Computed values

Calculations on hcp Ru with PET-OMAD-S (machine-learned potential) yield an elastic constant C44 of 173.6 GPa, a polycrystalline Poisson's ratio ν (Hill average) of 0.254, a polycrystalline longitudinal sound velocity of 6.790 km/s, an aggregate shear-wave velocity V_S of 3.900 km/s and a Debye temperature from elastic constants of 544.1 K. When it is measured, the C44 is 189.2 GPa (hexagonal, single crystal, 293 K, ultrasonic), the Poisson's ratio is 0.251 (hcp), the longitudinal speed of sound is 6530 m/s, the transverse speed of sound is 3740 m/s, or 3.74 km/s (hcp) and the Debye temperature is 600 K (hexagonal).
With DFT (r2SCAN), we obtain for Co2 Cu2 Ni1 Pt1 [P4/mmm] (-0.5% (001) biaxial strain) a lowest optical phonon frequency at Γ (imaginary shown as negative) of 78.90 cm^-1.
With GW (G₀W₀@PBEsol), we obtain for Co3 Cs2 K1 Se6 [C2/m] (+1.2% (100) biaxial strain) a calculated E_g (direct) of 0.941 eV.
With r2SCAN+rVV10, we obtain for Hg4 Se1 Te3 [R3m] a calculated band gap E_g of 0.0 eV.